{"compound": "GaN", "system": "B_Ga-P_N associate, charge +1, spin 1/2, about Cs symmetry, nucleus: Ga with 3 N at 1.92 to 1.93 Å and 1 P at 2.25 Å, 2.25 Å from the atom with the most spin, mean of 2 alike", "method": "HSE06", "remark": "this charge is never the stable one; the isotropic part lacks core polarization", "principal value of A(⁶⁹Ga) closest to zero [MHz]": -29.8, "⁶⁹Ga A-tensor eigenvalue of intermediate magnitude [MHz]": -41.7, "⁶⁹Ga principal hyperfine coupling constant (largest in magnitude) [MHz]": -43.2}